Calculated properties

1. Zn$_5$Au$_3$Ba$_2$ [Ibam]: r²SCAN minimum gold–zinc bond distance d$_{min}$ 2.63 Å, distance between nearest zinc atoms 2.65 Å, minimum barium–gold bond distance d$_{min}$ 3.38 Å
2. AgPd$_2$Ni [P4/mmm]: r²SCAN abs(C$_Q$) for Pd 5.01 MHz, position of the highest-frequency peak in the palladium NQR spectrum 1.50 MHz, silver electric field gradient (V$_{zz}$) -0.85 ×10²¹ V/m², Ag quadrupolar asymmetry parameter η$_Q$ 0.00